Calculated properties

Q: What does r2SCAN+rVV10 give for a surface Si atom (bonded to 4 O, and to C of the adsorbate; 1.5 Å below the adsorbate-free surface's top heavy atom) beside intact adsorbed pyrrole on dehydrated amorphous SiO2 with strained, exposed Si sites and 1.4 free OH/nm² (coverage 0.69 per nm²) (remark: one small patch, and a learned potential made the glass; the surface is metastable, as it has a lower form)?
A: The shortest Si–O bond is 1.70 Å, the length of the longest silicon–oxygen bond is 1.75 Å and the bond length between surface Si and adsorbate C is 2.05 Å.